Within r2SCAN, the substitutional Ti-S pair (both on Mo sites) in Mo (Im-3m, #229) (108-site supercell, 2.47 Å apart on lattice sites 2.73 Å apart, no shared host neighbours) is found to have a nearest S–Mo separation of 2.59 angstrom and an off-center displacement of S of 0.32 angstrom.